Computed values

| Compound | Symmetry | Method | Estimated E_abs (Ce³⁺, lowest 4f→5d) [eV] |
|---|---|---|---|
| Y(NH2)3 | R-3 | r2SCAN+U ΔSCF, scaled to measurement | 3.10 |
| Rb3GdSc2O6 | P6_3/mcm | r2SCAN+U ΔSCF, scaled to measurement | 2.00 |